Calculated properties

1. OH-terminated amorphous Ta2O5 (4.7 OH nm⁻²), MoO2Br2 adsorbed, 1.27 nm² supercell: ωB97M-V//r2SCAN+rVV10 (remark: not checked against measurements; includes a surface proton's move; one patch of a glass that a learned potential made; the slab has a lower form) E_ads of the molecule (negative = bound) -1.42 eV
2. Si(100) (2×1) reconstructed surface with every dimer atom capped by one H, reaction Si-H* + MoO2Br2 → Si-Br* + MoHO2Br, at a gas pressure of 10 Pa, in a 1.18 nm² simulation cell: transition-state theory on r2SCAN+rVV10 (remark: this method missed its lab check on sticking probabilities; with estimated vibrations) log10(A / s⁻¹) for the reaction from the adsorbed state at 250 °C 12.0, log10 k_fwd (k_fwd in s⁻¹, adsorbed reactant) at 250 °C 2.3
3. interstitial O in amorphous In-Ga-O with an In/Ga atomic ratio of 1/1, at a site where it rests at charge 0 as a peroxide ion, with O bonded to Ga at 1.97 Å, In at 2.23 Å, In at 2.53 Å, and O bonded to Ga at 1.85 Å, In at 2.34 Å: HSE06 (relaxed in HSE06) (remark: a learned potential made the glass; not checked against measurements, and a related check on crystals missed; the RPA puts such levels lower in energy; one site in one model) transition level ε(2-/0) measured down from the CBM 1.16 eV
4. Si40O40N18C10H14 model of amorphous SiOCN with 11 at.% hydrogen, reaction Si-N + HF → Si-F + H-N of one molecule with one Si-N bond, lowest obtained in a survey of bonds of the same type: r2SCAN+rVV10 (remark: this method missed its lab check on reaction energies; the glass is a bond-switching model) net reaction energy E_rxn (reference: molecule in vacuum and empty glass matrix, negative values favorable) -1.75 eV
5. Hf(NH)I3*-to-Hf(HI)NI2* step over the Hf/N-terminated HfN(100) facet: harmonic transition-state theory on optB88-vdW//rev-vdW-DF2 (remark: the same calculation in rev-vdW-DF2 missed its lab check on barriers; the program warned about an electronic state) log10 of the rate constant of the forward reaction in s⁻¹ at 200 °C -20.1, log10 of the rate constant of the forward reaction in s⁻¹ at 300 °C -14.2, log10 of the rate constant of the forward reaction in s⁻¹ at 400 °C -10.0, lg(k_rev/s⁻¹) at 300 °C 11.2
6. amorphous In-Ga-Zn oxide (In:Ga:Zn = 3:1:2), O atom (bonded to 1 In and 4 Zn; to 1 In and 3 Zn without the defect; 3.11 Å from the defect) at interstitial H (charge -1; as a hydroxyl; nearest metals Zn at 2.2 Å, In at 2.5 Å, In at 2.7 Å, Ga at 3.3 Å and Ga at 3.3 Å): DFT-r2SCAN (remark: not checked against measurements; a learned potential made the glass; the structure isn't a minimum in HSE06; it may ionize in a larger cell; metals trap two of the electrons, and in HSE06 such forms are almost never as stable as charge +1; includes a lasting rearrangement of the glass; without the cell's charged background, about 0.2 eV higher per unit of positive charge; with the core hole its sign may differ) O 1s binding energy shift without final-state effects, relative to the O average in the defect-free film 0.27 eV, initial-state O 1s core-level binding energy shift relative to the same atom in the defect-free structure 0.53 eV
7. Ta_2/m-HfO2(-111) (clean surface), most stable structure located, not reacted with the substrate: rev-vdW-DF2 (remark: the same calculation in r2SCAN+rVV10 missed its lab check; rests on an intact structure that is metastable against reacting with the surface; a cluster reacted with the surface in this method; the heaped form may be barely stable, or a saddle) energy per atom to break the cluster up completely into isolated adatoms on the surface 1.29 eV, adatom detachment energy (one atom, final state an isolated adatom) 2.57 eV, energy per metal atom referenced to the bulk phase of the metal 3.44 eV, mean adsorption energy per atom relative to free atoms (positive = exothermic) 4.81 eV
8. HfO2:Sr (Pca2₁, 3.12% cation-site substitution, 1.56% of O sites vacant for charge balance), Hf31SrO63 SQS (one configuration), (001) film, in-plane strain +2% biaxial, single domain, long axis labelled 1, polarization axis labelled 3 with its sense taken from the fluorite parent: DFT-r2SCAN (remark: not checked against measurements) elastic stiffness coefficient c11 (Voigt notation) 190 GPa, elastic stiffness coefficient c22 (Voigt notation) 353 GPa, elastic stiffness coefficient c33 (Voigt notation) 346 GPa, elastic stiffness coefficient c23 (Voigt notation) 99 GPa, elastic stiffness coefficient c13 (Voigt notation) 45 GPa, elastic stiffness coefficient c12 (Voigt notation) 50 GPa